compound & symmetry & method & result & measured \\
\hline
BiLuSr$_2$O$_6$ & No. 14 & r2SCAN shifted to the HSE06 gap & index of refraction at 589 nm almost perpendicular to the ab-plane 2.06; index of refraction for b-polarized light (589 nm) 2.07; index of refraction at 8° to the a-axis for a wavelength of 589 nm 2.08 & - \\
Bi$_2$Pt$_4$Hf$_3$Sb$_2$ & No. 121 & r2SCAN shifted to the HSE06 gap & refractive index at 589 nm (E ⊥ c) 4.91; index of refraction along c at a wavelength of 589 nm 5.20 & - \\
C10H9Cl2NO3 & P-1 & r2SCAN+rVV10 shifted to the HSE06 gap & refractive index at 589 nm in a direction 49° from the b axis 1.60; index of refraction at 35° to the a-axis for a wavelength of 589 nm 1.87; refractive index at 589 nm at 23° to the c axis 1.89 & - \\
PuS2O9 & P-1 & r2SCAN shifted to the HSE06 gap & refractive index at 589 nm in a direction 14° from the b axis 1.72; refractive index at 589 nm at 38° to the c axis 1.75; index of refraction at 44° to the a-axis for a wavelength of 589 nm 1.85 & - \\
inverse spinel nickel aluminate & No. 74 & r2SCAN+U shifted to the HSE06 gap & n$_a$(589 nm) 1.80; index of refraction for b-polarized light (589 nm) 1.80; index of refraction along c at a wavelength of 589 nm 1.81 & NiAl2O4 (Fd-3m): refractive index 1.875 (at 589 nm) \\
V$_5$NaSe$_8$ & No. 8 & r2SCAN shifted to the HSE06 gap & refractive index at 589 nm at 7° to the c axis 3.06; n (λ = 589 nm, E nearly ⊥ bc) 3.34; index of refraction for b-polarized light (589 nm) 3.29 & - \\
LiScI$_4$O$_{12}$ & No. 2 & r2SCAN+rVV10 shifted to the HSE06 gap & index of refraction at 31° to the a-axis for a wavelength of 589 nm 1.96; refractive index at 589 nm at 32° to the c axis 2.05; refractive index at 589 nm in a direction 7° from the b axis 2.16 & - \\
MgIn2S4 & I-42m & r2SCAN+rVV10 shifted to the HSE06 gap & refractive index at 589 nm (E ⊥ c) 2.35; index of refraction along c at a wavelength of 589 nm 2.37 & - \\
BeNaH$_3$ & No. 14 & r2SCAN shifted to the HSE06 gap & refractive index at 589 nm at 35° to the c axis 1.62; index of refraction at 12° to the a-axis for a wavelength of 589 nm 1.64; index of refraction for b-polarized light (589 nm) 1.67 & - \\
Zn$_3$PmP$_3$ & No. 194 & r2SCAN shifted to the HSE06 gap & refractive index at 589 nm (E ⊥ c) 4.15; index of refraction along c at a wavelength of 589 nm 4.78 & - \\
SnTmRbI$_6$ & No. 149 & r2SCAN+rVV10 shifted to the HSE06 gap & refractive index at 589 nm (E ⊥ c) 2.26; index of refraction along c at a wavelength of 589 nm 2.15 & - \\
C$_{20}$H$_{22}$N$_4$O$_6$S$_2$ & No. 2 & r2SCAN+rVV10 shifted to the HSE06 gap & refractive index at 589 nm in a direction 36° from the b axis 1.53; index of refraction at 589 nm almost perpendicular to the ab-plane 1.84; index of refraction at 30° to the a-axis for a wavelength of 589 nm 2.01 & - \\
InClF2 & P4_2/mnm, tetragonal & r2SCAN shifted to the HSE06 gap & refractive index at 589 nm (E ⊥ c) 1.66; index of refraction along c at a wavelength of 589 nm 1.72 & - \\
Tm$_2$PrK$_3$Te$_6$ & No. 12 & r2SCAN+rVV10 shifted to the HSE06 gap & index of refraction at 589 nm for light polarized perpendicular to the ab-plane 2.57; index of refraction for b-polarized light (589 nm) 2.89; n$_a$(589 nm) 2.89 & - \\
potassium lead tribromide & No. 63 & r2SCAN+rVV10 shifted to the HSE06 gap & n$_a$(589 nm) 2.10; index of refraction for b-polarized light (589 nm) 2.08; index of refraction along c at a wavelength of 589 nm 2.12 & - \\
TcK$_2$Br$_5$Cl & No. 107 & r2SCAN+rVV10 shifted to the HSE06 gap & refractive index at 589 nm (E ⊥ c) 2.23; index of refraction along c at a wavelength of 589 nm 2.16 & - \\
C4H6O4Zn & P21/c & r2SCAN+rVV10 shifted to the HSE06 gap & refractive index at 589 nm at 45° to the c axis 1.51; index of refraction for b-polarized light (589 nm) 1.58; index of refraction at 32° to the a-axis for a wavelength of 589 nm 1.62 & - \\
VNiRb$_2$S$_4$ & No. 70 & r2SCAN+rVV10 shifted to the HSE06 gap & n$_a$(589 nm) 2.96; index of refraction for b-polarized light (589 nm) 1.98; index of refraction along c at a wavelength of 589 nm 2.46 & - \\
Li3Bi2ScS6 & C2/m & r2SCAN shifted to the HSE06 gap with spin–orbit coupling & index of refraction at 589 nm for light polarized perpendicular to the ab-plane 3.12; index of refraction for b-polarized light (589 nm) 3.66; n$_a$(589 nm) 3.67 & - \\
NiTe$_4$O$_{12}$ & No. 1 & r2SCAN+U shifted to the HSE06 gap & refractive index at 589 nm in a direction 46° from the b axis 2.49; index of refraction at 20° to the a-axis for a wavelength of 589 nm 2.57; refractive index at 589 nm at 35° to the c axis 3.01 & - \\
Ni3P2Se8 & P-3m1 & r2SCAN+rVV10 shifted to the HSE06 gap & refractive index at 589 nm (E ⊥ c) 3.81; index of refraction along c at a wavelength of 589 nm 3.99 & - \\
Ru$_2$PtBa$_6$O$_{12}$Cl$_2$ & No. 164 & r2SCAN shifted to the HSE06 gap & refractive index at 589 nm (E ⊥ c) 2.09; index of refraction along c at a wavelength of 589 nm 2.13 & - \\
Sr3TiMo2O9 & C2 & r2SCAN+U shifted to the HSE06 gap & index of refraction at 37° to the a-axis for a wavelength of 589 nm 0.73; index of refraction for b-polarized light (589 nm) 1.98; refractive index at 589 nm at 36° to the c axis 2.11 & - \\
IrSc$_2$BiO$_8$ & No. 65 & r2SCAN shifted to the HSE06 gap & n$_a$(589 nm) 3.03; index of refraction for b-polarized light (589 nm) 2.56; index of refraction along c at a wavelength of 589 nm 3.14 & - \\